Simulation summary

At the PBE0-D4//rev-vdW-DF2 level, AsI3(cr) (molecular solid, R-3, 2 f.u. per primitive cell) (remark: the same calculation in rev-vdW-DF2 missed its lab check on differences between like compounds; melting and decomposition are ignored; the crystal's bond lengths may be wrong, to judge by measurements; the molecule's bonding changes as it leaves the crystal; the crystal's vibrations may need more k-points) shows a log10 of the vapor pressure in Pa (25 °C) of -2.6, a log10 of the vapor pressure in Pa (150 °C) of 2.5, a log10 of the vapor pressure in Pa (200 °C) of 3.7, a log10 of the vapor pressure in Pa (250 °C) of 4.7 and a sublimation temperature at a vapor pressure of 1 Torr of 411 K.
At the r2SCAN+rVV10 level, a short-circuited SrRuO3/BaTiO3/SrRuO3 (001) capacitor with a tetragonal P4mm film and RuO2-terminated electrodes (17 cation planes thick, ending in BaO, cubic perovskite SrRuO3 strained to fit the film, abrupt single-domain model, with Ca in place of all the outermost cations at its top interface, polarized toward the top interface) (remark: not checked against measurements; sensitive to spin) shows an out-of-plane electric field in the film (negative if it opposes the polarization) of -2.3 MV/cm.
According to HSE06 on r2SCAN geometries, an O atom (bonded to 5 Zn at 2.01 to 2.13 Å) in amorphous In-Zn-O with In:Zn = 1:5 (undefected host, quenched structure no. 1) (remark: such values missed their lab check; a learned potential made the glass) has a quadrupole coupling C_Q of ¹⁷O of -1.87 MHz.
At the r2SCAN + T-matrix level, Ge on a lattice site in diamond (C) (charge state q = 0) (remark: not checked against measurements) shows a resonant phonon-scattering frequency of 8.7 THz.
According to DFT-HSE06, polar orthorhombic (space group No. 29) ZrO2 co-substituted with Gd (6.25% of cation sites) and Sc (6.25% of cation sites) plus compensating O-site vacancies (3.12% of O sites) (at zero stress, single quasirandom Zr28Gd2Sc2O62 supercell without domain walls, tensor axes: 1 long axis, 3 along P (P = 0 in fluorite)) (remark: not checked against measurements; a more distorted form of the stress-free polar phase is lower) has an elastic constant C11 of 324 GPa, an elastic constant C22 of 376 GPa, an elastic constant C33 of 386 GPa, an elastic constant C23 of 128 GPa, an elastic constant C13 of 103 GPa and an elastic constant C12 of 130 GPa.
According to r2SCAN+rVV10, SiH2 adsorbed on Ru(0001) bearing a monolayer H overlayer in fcc hollows (associative (non-dissociative) adsorption at 0.99 nm⁻²) (remark: a bond of the surface opens) has a deformation energy of the surface of 0.95 eV, a deformation energy of the adsorbate of 0.15 eV, an interaction energy of the deformed adsorbate and surface of -4.47 eV, a nonlocal dispersion term of the adsorption energy of -0.24 eV, a zero-point energy change on adsorption of 0.16 eV and a highest harmonic wavenumber of the adsorbate of 2159 cm-1.
At the rev-vdW-DF2 level, Al(C2H5)I/θ-CuAl2(001) (Al-terminated) shows a shortest bond from adsorbate Al to surface Al of 2.61 Å, a shortest bond from adsorbate I to surface Al of 2.80 Å, a Al-C bond length within the adsorbate of 1.99 Å, a C-H bond length within the adsorbate of 1.10 Å, a C-C bond length within the adsorbate of 1.53 Å and a Al-I bond length within the adsorbate of 2.72 Å.
According to ωB97X-D3(BJ), gaseous CHF2CF2CH2F (name: 1,1,2,2,3-pentafluoropropane) has a least positive Hirshfeld charge on one F atom of -0.10 e, a most positive Hirshfeld charge on one F atom of -0.07 e, a Hirshfeld charge on the CH2 group of 0.14 e, a Hirshfeld charge on the C atom that bears no H of 0.10 e and a Hirshfeld charge on the CH group of 0.17 e.
At the DFT-r2SCAN level, an O atom (bonded to 1 In, 1 Ga and 2 Zn; 2.81 Å from the defect) at an O vacancy holding one H (charge +1; as H on metal; the missing O was bonded to 1 In, 1 Ga and 2 Zn; nearest metals Ga at 1.9 Å, Zn at 2.0 Å, In at 2.1 Å, Zn at 2.6 Å and Ga at 3.5 Å) in amorphous InGaZnO4 (cooled at 270 K/ps) (remark: such values missed their lab check; a learned potential made the glass) shows a quadrupole coupling C_Q of ¹⁷O of -3.17 MHz and a field-gradient asymmetry η of 0.57.
At the LAK ΔSCF on r2SCAN geometries level, an O atom (neighbours Ga at 1.89 Å (which has 4 O), Zn at 2.02 Å (4 O), In at 2.24 Å (6 O), In at 2.42 Å (5 O); 2.7 Å from the defect) at an O vacancy (charge 0; the missing O was bonded to 4 In; nearest metals In at 1.7 Å, In at 1.9 Å, In at 2.1 Å, In at 2.6 Å and Zn at 3.2 Å) in non-crystalline In–Ga–Zn oxide with [In]:[Ga]:[Zn] = 5:1:3 (remark: not checked against measurements; a learned potential made the glass; it may ionize in a larger cell) shows a core-level O 1s binding-energy shift (relative to its element's mean in the defect-free film) of -0.08 eV.
At the transition-state theory with Eckart tunneling on ωB97M-V//ωB97X-D3(BJ) level, the gas-phase abstraction Ta((CH3)3CN)(N(CH3)2)3 + H → Ta(CH3C(CH2)(CH3)N)(N(CH3)2)3 + H2 (remark: not checked against measurements) shows a log10 of the reaction probability per collision (100 °C, high-pressure limit) of -7.1, a log10 of the reaction probability per collision (200 °C, high-pressure limit) of -6.0, a log10 of the reaction probability per collision (300 °C, high-pressure limit) of -5.3 and a log10 of the reaction probability per collision (400 °C, high-pressure limit) of -4.7.
According to HSE06+D3(BJ)//r2SCAN+rVV10, Sb_2/ML-MoS2 (ML = monolayer) (most stable configuration found, no reaction with the surface) (remark: the same calculation in r2SCAN+rVV10 missed its lab check) has a binding energy per atom against isolated adatoms (positive if bound) of 1.26 eV, an energy to detach one atom as an isolated adatom of 2.53 eV and a binding energy per atom against free atoms (positive if bound) of 1.75 eV.
At the scalar-relativistic ωB97M-V level, an isolated Ni⁰–Xe⁰ atom pair (ΔE = E_pair − ΣE_atom, lowest electronic state identified) (remark: not checked against measurements) shows an interaction energy (0.3 Å apart) of 9212.6 eV, an interaction energy (0.35 Å apart) of 6191.9 eV, an interaction energy (0.4 Å apart) of 4350.3 eV, an interaction energy (0.45 Å apart) of 3092.3 eV, an interaction energy (0.5 Å apart) of 2204.0 eV and an interaction energy (0.6 Å apart) of 1198.1 eV.
According to RPBE on r2SCAN geometries, Ta-site Ag in amorphous Ta50Si20N30 (site-averaged) (remark: not checked against measurements; a learned potential made the glass; some hops end in hardly any well; only 2 sites gave a value; sites were chosen for an easy hop of the host's atom) has a barrier to hop into a neighbouring Ta vacancy of 0.53 eV and an activation energy of the vacancy hop relative to Ta's own (barrier difference less binding) of -1.78 eV.
At the DFT-r2SCAN level, an ordered alloy with As on 1 of 16 Si sites in Si (Fd-3m) (neutral Si15As cell of symmetry F-43m, in tension along [111], other stresses relaxed) (remark: not checked against measurements; earlier instabilities weren't tested) shows an ideal tensile strength (first peak of the true stress) of 17.6 GPa, an engineering tensile strain at the peak stress of 17.5 % and a change in the ideal tensile strength from the pure host's of -17.7 %.
At the r2SCAN+rVV10 level, monoclinic (P21/c) ZrO2 with Ti on 6.25% of the cation sites (clamped to the polar phase's (111) plane at +1% biaxial strain, in its own lowest orientation, one quasi-random Zr30Ti2O64 cell) shows an effective coordination number of Ti of 6.1, a mean bond length of Ti of 2.022 Å, an effective coordination number of Zr of 6.7, a mean bond length of Zr of 2.133 Å, an effective coordination number of O of 3.3 and a mean bond length of O of 2.121 Å.
According to B2GP-PLYP-D3(BJ)//ωB97X-D3(BJ), gaseous MoCp(CO)2⁺ (triplet, cation of: dicarbonyl(cyclopentadienyl)molybdenum) (remark: the singlet is spin-contaminated, so the true gap may differ much; a ground state's spin is unsure) has an electronic energy of the singlet relative to the triplet of 0.04 eV.
At the ωB97X-D3(BJ) level, gaseous InCl(NEtMe)⁺ (singlet, rearranged, cation of: chloro(ethylmethylamido)indium) (remark: the ion is at best metastable) shows a zero-point energy of 3.079 eV.
According to HSE06 on r2SCAN geometries, a Zn atom (bonded to 4 O; 3.20 Å from the defect) at an O vacancy (charge +2; the missing O was bonded to 2 In and 2 Zn; nearest metals Zn at 2.1 Å, In at 2.3 Å, In at 2.5 Å, Zn at 3.0 Å and Zn at 3.1 Å) in amorphous In-Zn-O with In:Zn = 1:1 (remark: such values missed their lab check; a learned potential made the glass; the sign means little, as η is near 1) has a quadrupole coupling C_Q of ⁶⁷Zn of -22.5 MHz.
According to B3LYP-D4/C-PCM with 12 explicit outer waters, aqueous [Al(C7H3NO4)(H2O)3]⁺ (octahedral, singlet, ligand bound by 2 carboxyl O and 1 ring N; ligand, in any protonation state: dipicolinate) has a mean bond length from Al to the ligand's carboxyl O of 1.930 Å, a mean bond length from Al to the ligand's ring N of 1.962 Å, a mean bond length from Al to water of 1.896 Å, a number of hydrogen bonds donated to the outer waters of 6 and a number of hydrogen bonds accepted from the outer waters of 3.
At the B2GP-PLYP-D3(BJ)//ωB97X-D3(BJ) level, the YClBr⁺ + Cl + 2e⁻ channel in electron ionization of gaseous YCl2Br (remark: not checked against measurements) shows a thermochemical threshold energy at 0 K of 11.82 eV.
At the rev-vdW-DF2 on r2SCAN+rVV10 geometries level, single Ni atom on freestanding monolayer 1H-MoS2 with one Mo and three adjacent S atoms removed from the upper face (remark: the same calculation in r2SCAN+rVV10 missed its lab check) shows a binding energy (at its deepest site, against the free atom, positive if bound) of 5.41 eV and an energy relative to an adatom on the pristine sheet (at its deepest site) of -1.99 eV.
At the DFT-PBEsol level, coherently strained Ag on Zr(0001) (remark: the same calculation in r2SCAN+rVV10 missed its lab check on wetting) shows an energy per atom to add monolayer 1 from the unstrained bulk metal (negative if it wets) of -0.37 eV, an energy per atom to add monolayer 2 from the unstrained bulk metal of 0.19 eV, an energy per atom to add monolayer 3 from the unstrained bulk metal of 0.21 eV, a change in surface energy from the first monolayer, against the bulk metal of -0.68 J/m², a binding energy per atom of the first monolayer against free atoms (positive if bound) of 3.46 eV and an energy per atom to bury the first monolayer under the substrate's top layer of 0.71 eV.
According to ωB97M-V/C-PCM//B3LYP-D4, the aqueous cleavage of the Si-C bond of Si(OH)3-C≡CH (a cluster model of a low-k film, as made or after a plasma) by OH⁻ (3 further explicit waters, etchant at 1 mol/L, associative path) (remark: this method missed its lab check) has a Gibbs energy barrier at 25 °C (largest rise from the reactants or any minimum reached first) of 54.8 kJ/mol and a log10 of the Eyring rate per bond in s⁻¹ (25 °C, 1 mol/L of etchant) of 3.2.